* Ti<sub>3</sub>Se<sub>4</sub>(11-20) (P6<sub>3</sub>/m)/Cs<sub>2</sub>Se<sub>3</sub>(110) (Cmc2<sub>1</sub>) contact: r2SCAN+rVV10 with HSE06 band edges (remark: this method failed a lab check: a barrier's change between two metals on one substrate) electron barrier 0.66 eV, hole barrier 0.97 eV